Computed values

Compound	Symmetry	System	Functional	Remark	Result
zinc-blende Si0.5Ge0.5	F-43m	C_i defect, an ordered alloy, charge 0, C2v symmetry, local vibrational mode: the 2nd highest of 3, mainly a stretch of Ge-C	r²SCAN	-	Δω_harm (¹²C→¹³C at defect C) -27.1 cm^-1
β-gallia	C2/m	H_i-C_O complex, charge +1, at a 3-fold site of O, C1 symmetry, local vibrational mode: the highest of 4, mainly a stretch of O-H	r²SCAN	rough, as the stretch pulls hard on its neighbours	change in harmonic wavenumber upon deuteration at the defect's H site -620.4 cm^-1; ν(H)/ν(D) (harmonic, H → D at the defect) 1.361; harmonic isotopic shift on replacing ¹⁶O with ¹⁸O at a site 1.04 Å from the defect's H -9.3 cm^-1
quartz (silicon dioxide)	P3_221	N_O-B_Si complex, charge +1, C1 symmetry, local vibrational mode: the highest of 3	r²SCAN	its lab check passed, but had no case like this	¹¹B→¹⁰B isotope shift of the harmonic frequency for the defect's B atom 47.5 cm^-1
monoclinic hafnium dioxide	P2_1/c	Si_Hf-Si_Hf complex, charge -2, C1 symmetry, local vibrational mode: the highest of 2, mainly a stretch of O-Si	r²SCAN	its lab check passed, but had no case like this	harmonic isotope shift for ²⁸Si → ³⁰Si at both Si atoms of the defect -4.9 cm^-1; harmonic isotopic shift on replacing ¹⁶O with ¹⁸O at a site 1.66 Å from the defect's Si -34.4 cm^-1
cuprite (dicopper oxide)	-	H_i-H_i complex, charge 0, C1 symmetry, local vibrational mode: the 6th highest of 6 found about its light atoms, mostly of atoms other than the defect's H and H, in a phonon gap	r²SCAN	its lab check passed, but had no case like this; the structure may be metastable in r2SCAN; the defect has a further local mode, which wasn't calculated	Δω_harm (H → D at both defect H atoms) -15.0 cm^-1; harmonic H/D frequency ratio with both H atoms of the defect replaced by D 1.040; harmonic isotopic shift on replacing ¹⁶O with ¹⁸O at a site 0.98 Å from the defect's H -10.8 cm^-1
diamond cubic Si	Fd-3m	S on Si's site next to interstitial F, charge +1, C1 symmetry, local vibrational mode: the only one, mainly a stretch of Si-F	r²SCAN	-	harmonic frequency shift on substituting ³⁰Si for ²⁸Si at a neighboring site 1.62 Å from the defect F atom -10.0 cm^-1
rock-salt magnesia	-	Na_Mg-B_Mg complex, charge 0, Cs symmetry, local vibrational mode: the 3rd highest of 4, mostly of atoms other than the defect's B and Na	r²SCAN	its lab check passed, but had no case like this	¹¹B→¹⁰B isotope shift of the harmonic frequency for the defect's B atom 1.8 cm^-1
4H-SiC	P63mc	Cl on C's site next to Si on C's site, 4H polytype, charge +1, Cs symmetry, local vibrational mode: the highest of 3, in a phonon gap	r²SCAN	its lab check passed, but had no case like this; the structure may be metastable in r2SCAN	²⁸Si→³⁰Si isotope shift of the harmonic frequency for the defect's Si atom -10.9 cm^-1
HfSiO4	I41/amd	Al on Si's site next to interstitial H, charge 0, C1 symmetry, local vibrational mode: the 4th highest of 4, mostly of atoms other than the defect's H, in a phonon gap	r²SCAN	its lab check passed, but had no case like this; may lie within the host's longitudinal optical band	change in harmonic wavenumber upon deuteration at the defect's H site -9.5 cm^-1; ν(H)/ν(D) (harmonic, H → D at the defect) 1.013
sapphire (aluminium oxide)	-	H_i-V_O complex, charge -1, C1 symmetry, local vibrational mode: the 2nd highest of 3, a bend or wag of H across its bonds to Al and Al	r²SCAN	-	change in harmonic wavenumber upon deuteration at the defect's H site -322.8 cm^-1; ν(H)/ν(D) (harmonic, H → D at the defect) 1.344
monoclinic zirconium oxide	P2_1/c	N_O-N_O complex, charge +3, at a 3-fold site of O, C1 symmetry, local vibrational mode: the only one, mainly a stretch of N-N	r²SCAN	its lab check passed, but had no case like this	harmonic wavenumber shift Δν for double ¹⁵N-for-¹⁴N substitution of the defect's two nitrogen atoms -64.1 cm^-1
bixbyite indium sesquioxide	Ia-3	H_i-F_i complex, charge 0, C1 symmetry, local vibrational mode: the 3rd highest of 6, a bend or wag of H across its bond to O	r²SCAN	-	harmonic isotopic shift on replacing ¹⁶O with ¹⁸O at a site 0.98 Å from the defect's H -1.9 cm^-1